Calculated properties

scalar-relativistic r2SCAN run on an isolated pair of neutral P and As atoms, lowest electronic state found, spin-unrestricted finished: net number of unpaired spins (1.1 Å apart) = 0.00, net number of unpaired spins (1.2 Å apart) = 0.00, net number of unpaired spins (1.3 Å apart) = 0.00, net number of unpaired spins (1.4 Å apart) = 0.00, net number of unpaired spins (1.5 Å apart) = 0.00, net number of unpaired spins (1.6 Å apart) = 0.00
r2SCAN+rVV10//rev-vdW-DF2 run on SiClF3 adsorbed on Si-terminated MnP-type RhSi(011) (axes b < a < c) (remark: the same calculation in rev-vdW-DF2 missed its lab check) finished: adsorption energy (negative if bound) = -0.37 eV, formation energy (against HF(g), SiH4(g), HCl(g) and H2(g)) = -5.35 eV
r2SCAN ΔSCF on r2SCAN+rVV10 geometries run on clean TiN(100), N atom (in C9H24HfN3; bonded to 2 C and Hf) of the adsorbed product of the step Hf(NEtMe)4 → Hf(NEtMe)3* + NEtMe*, areal coverage of 0.86 per square nanometer (remark: not checked against measurements; the product may have lower forms; the hole is probably overscreened in this small cell) finished: core-level N 1s binding-energy shift (relative to N bonded to 2 C and Hf in gaseous Hf(NEtMe)4, after adding the adsorbate-free surface's work function) = -0.95 eV, final-state (screening) part of the N 1s shift (relative to N bonded to 2 C and Hf in gaseous Hf(NEtMe)4, after adding the adsorbate-free surface's work function) = -1.75 eV
r2SCAN+rVV10 run on atomic F adsorbed on GaAs(100)-(2×2), ending in As-S pairs, surface concentration 0.78E14 cm-2 (remark: a bond of the surface opens) finished: shortest bond from adsorbate F to surface Ga = 1.81 Å